DFT results

W2OF8 (P1) by r²SCAN+U+rVV10 -> average QTAIM atomic volume of W 9.7 Å³, average QTAIM atomic volume of O 13.8 Å³, average QTAIM atomic volume of F 14.0 Å³
Zr2TaFe (P4mm) by r2SCAN -> average QTAIM atomic volume of Zr 19.0 Å³, average QTAIM atomic volume of Ta 19.7 Å³, average QTAIM atomic volume of Fe 16.8 Å³